Calculated properties

NbW4Mo5 intermetallic (space group P4/mmm), (110)-oriented surface, 8.9 Å film; HSE06 (remark: doubtful: it includes the strain energy of another functional's geometry); surface energy: 3.40 J/m²
Mo2S3Te (space group P2/m), neutral interstitial S, 24-atom cell, from the pure elements; r2SCAN+D3(BJ) (remark: doubtful: the cell, or its vacuum, may be too small for this result); formation energy: 1.17 eV
Ca2Pd3AgAs4 (calcium palladium silver arsenide) (space group P-4m2), neutral interstitial Ag, 40-atom cell; LDA; density of states within about 0.4 eV of the Fermi level: 0.353 states/eV per atom
La9AlSn2 intermetallic (space group P4/mmm), Pb-on-Sn substitution, 1 in 4; MACE-MPA-0 (machine-learned potential); substitution energy: 0.41 eV